First-principles data

NaLi3PtO4 (Cm), Cm order with 58% unlike pairs by MS-PBEl → D(E) averaged from about 0.4 eV below to about 0.4 eV above EF 0.707 states/eV per atom
Mg2AgO6I (R3), R3 order with 88% unlike pairs by r2SCAN meta-GGA → hole effective mass (harmonic mean over directions) 2.930 m₀, energy measured from that of the R3 ordering with an unlike-pair fraction of 100% 12.94 meV atom⁻¹
Al2B6N5P3 (P3m1), +2% uniaxial strain along [1-100] by GFN1-xTB (tight binding) → volume per atom 9.8 Å^3/atom
SrMnWO6 (P312) by DFT (PBEsol) → ρ_calc 5.897 g/cm^3, avg. NN distance rNN 1.966 angstrom, a 5.069 angstrom, length of lattice vector c 5.346 angstrom, mean distance between the tungsten site and the 6 closest atoms 1.923 angstrom